First-principles data

| Compound | Symmetry | System | Functional | Remark | Result |
|---|---|---|---|---|---|
| bare Ni(111) surface | - | etch step NF3(g) → 2 F (each on 3 Ni) + NF (on 3 Ni) (NF3 breaking its N-F bond), cell area 0.83 nm² | RPBE//r2SCAN+rVV10 | not checked against measurements | forward activation barrier starting from the adsorbed reactant 0.08 eV; relative energy of the transition state, with the separated reactants as zero 0.50 eV; activation energy of the reverse reaction 4.33 eV; overall barrier height, max(E_j − E_i) for state j after state i 0.50 eV |
| hydroxylated α-Al2O3(0001), with 15.3 bridging OH per nm² | - | C atom (in a molecule with no bond to the surface; bonded to 3 H and C; one of 6 alike) of intact adsorbed 2,2,6,6-tetramethyl-3,5-heptanedione (enol), coverage 0.73 per nm² | HSE06 ΔSCF on r2SCAN+rVV10 geometries | its lab check passed, but had no case like this | C 1s binding energy (referenced to the vacuum level of the adsorbate-free surface, calibrated to one measured line) 289.75 eV |
| Sn at the Mo(110)/N-terminated wurtzite AlN(000-1) coincidence interface | - | 0.84 nm² of interface per solute atom, surface cell ratio 6:5, relative rotation 19.5°, residual AlN strain 1.4% / -0.6% | DFT (PBEsol) | the same calculation in r2SCAN missed its lab check; an idealized interface, with no sites tried inside the AlN; includes a transfer of charge that parted faces wouldn't have | Rice-Wang embrittlement energy per solute atom, signed negative for embrittlers and positive for cohesion enhancers, solute ending up on the AlN fracture surface -3.89 eV |
| amorphous indium gallium zinc oxide with an atomic ratio of In:Ga:Zn = 1:1:4 | - | O atom (bonded to 1 In, 1 Ga and 2 Zn; 3.65 Å from the defect) at an O vacancy holding two H (charge +2; as one H on metal and a hydroxyl; the missing O was bonded to 2 In and 2 Zn; nearest metals In at 1.9 Å, Zn at 2.1 Å, Zn at 2.2 Å, Ga at 3.1 Å and In at 3.2 Å) | r2SCAN meta-GGA | not checked against measurements; a learned potential made the glass; without the cell's charged background, about 0.2 eV higher per unit of positive charge; with the core hole its sign may differ | initial-state ΔBE(O 1s) vs. the O mean in the defect-free film -0.09 eV; initial-state O 1s core-level shift (CLS) from the same atom's binding energy in the pristine structure -0.01 eV |
| amorphous gallium zinc oxide with an atomic Ga:Zn ratio of 1:1 | - | O atom (bonded to 3 Ga; 2.75 Å from the defect) at an O vacancy holding one H (charge -1; as H on metal; the missing O was bonded to 2 Ga and 1 Zn; nearest metals Ga at 1.7 Å, Ga at 2.0 Å, Zn at 2.2 Å, Ga at 3.6 Å and Ga at 3.6 Å) | r2SCAN meta-GGA | such values missed their lab check; a learned potential made the glass; metals trap two of the electrons | ¹⁷O QCC (C_Q) 5.43 MHz; EFG asymmetry parameter η 0.37 |
| RuTi | Pm-3m | Zn migration by the vacancy mechanism, on Ru's site, paired with a vacancy of Ru, rich limits set by the pure elements or spontaneous vacancies, ignoring other compounds | optB86b-vdW on r2SCAN geometries | the same calculation in r2SCAN missed its lab check; an upper bound; diffusion in real samples may be far faster | diffusion activation energy at the equilibrium vacancy concentration under Ru-rich conditions 6.60 eV; diffusion activation energy at the equilibrium vacancy concentration under Ti-rich conditions 5.07 eV |
| free-standing (001) slab of polar orthorhombic (Pca21) Hf0.5Zr0.5O2 with 6 cation layers | - | P ∥ c, Hf/Zr layer-ordered, 1×2 supercell, passivated by 2 OH⁻ on the +P face and 2 H⁺ on the −P face, 1 Zn_Hf + 1 V_O per 53 Å², dopants in the top cation layer of the −P face | r2SCAN+rVV10 | not checked against measurements; includes a lasting rearrangement of the host | average bond-vector change from doping in cation layer 1, counting from the positively polarized face 0.00 angstrom; average bond-vector change from doping in cation layer 2, counting from the positively polarized face 0.01 angstrom; average bond-vector change from doping in cation layer 3, counting from the positively polarized face 0.02 angstrom; average bond-vector change from doping in cation layer 4, counting from the positively polarized face 0.05 angstrom; average bond-vector change from doping in cation layer 5, counting from the positively polarized face 0.17 angstrom; average bond-vector change from doping in cation layer 6, counting from the positively polarized face 0.57 angstrom |
| tetragonal BTO | P4mm, tetragonal | Ce substituting for Ti | DD-RSH-CAM | the perfect host is probably unstable at 0 K; this charge state isn't settled | nearest-neighbour Ce–O distance, charge state +1 2.15 angstrom; Ce dopant offset from the lattice site at q = +1 0.10 angstrom; nearest-neighbour Ce–O distance, charge state 0 2.15 angstrom; Ce dopant offset from the lattice site at q = 0 0.10 angstrom |